Formula & System & Theory & Remark & Result \\
\hline
t-ZrO₂ (110) slab in vacuum (P42/nmc, 6 cation layers) & orientation referred to a 3.6 Å × 3.6 Å × 5.2 Å cell, 1×2 periodic cell, uncovered faces, symmetry kept fixed & r2SCAN on r2SCAN+rVV10 geometries & not checked against measurements; keeps its phase only while its symmetry is held & surface energy (mean of both faces) 1.79 J m-2; ΔE_tot w.r.t. the bulk P21/c phase 573.4 meV per cation; absolute vacuum-level difference between the two surfaces 0.00 eV \\
Al₃Sc & (111) surface, L12 structure, unreconstructed & RPBE on rescaled PBEsol geometries & not checked against measurements & surface energy 1.14 J m-2 \\
a free-standing (-201) film of 6 cation layers cut from β (C2/m) Ga2O3 & indexed on a 12.2 × 3.0 × 5.8 Å cell, bare & PBEsol on r2SCAN+rVV10 geometries & not checked against measurements & surface energy (mean of both faces) 0.91 J m-2; energy relative to the bulk β (C2/m) phase 213.3 meV per cation; absolute vacuum-level difference between the two surfaces 0.00 eV \\
isolated slab with 6 metal-atom layers built from bulk P21/c HfO₂ in the (100) orientation & HF coverage of 2 per 27 Å² on each side & one-shot HSE06 on r2SCAN+rVV10 orbitals and geometries & not checked against measurements & surface energy (mean of both faces, relative to the crystal and free HF at 0 K) -0.72 J m-2; formation energy relative to monoclinic P21/c bulk and gas-phase HF at 0 K -204.6 meV per cation; E_ads per HF on the clean slab (negative if exothermic) -2.164 eV \\